First-principles data

A (110)-oriented surface of ordered Hf0.8Zr0.2C (space group #139) (6.9 Å film) was studied in DFT (r2SCAN), where its mean NN distance equals 2.268 angstrom, its vertical distance between the film's topmost and bottommost nuclei equals 4.632 angstrom and its shortest interatomic distance equals 2.230 angstrom.
Within vdW-DF3-opt1, TiTa5Ni2 (space group #115) is found to have a DOS within ~0.4 eV of EF of 0.810 states/eV per atom.
A (0001) film of InSn3 (about 11 Å thick) was studied in DFT-PBEsol, where its unit-cell edge length a equals 6.660 angstrom, its mean NN distance equals 3.262 angstrom and its geometric thickness (center to center of the outermost atoms) equals 8.418 angstrom.
Within PET-OMAD-S (machine-learned potential), a (010)-oriented surface of LaRu2B2 (space group #70) (6.8 Å film) is found to have a γ_surf of 1.86 J m-2.
A (100)-oriented surface of ordered ZnS0.4Se0.2Te0.4 (space group #119) (6.1 Å film) was studied in DFT (r2SCAN), where its computed VBM–CBM gap equals 1.69 eV.
V8CdIr7 (space group #107) (middle pair) was studied in TM (remark: doubtful: it includes the strain energy of another functional's geometry), where its pair association energy (negative favors association) equals 0.299 eV.
A freestanding sheet of strontium iodide (space group #166) (2 layers) was studied in HISS, where its electron band mass equals 0.55 m_e.
Within PET-OMat-S+D3(BJ) (machine-learned potential), AgAuGa2Se4 (space group I-4) is found to have a formation energy per atom of -0.34 eV atom⁻¹.